First-principles data

HSE06 run on O-site vacancy in an amorphous InGaZnO₄ model cooled at 270 K/ps, number of atoms: 168, sample index: 7 (remark: a learned potential made the glass; not checked against measurements; the RPA puts such levels lower in energy; corrected for the glass's own relaxation) finished: (+2/0) charge transition level below the conduction band minimum, between the most stable site of each charge state = -0.24 eV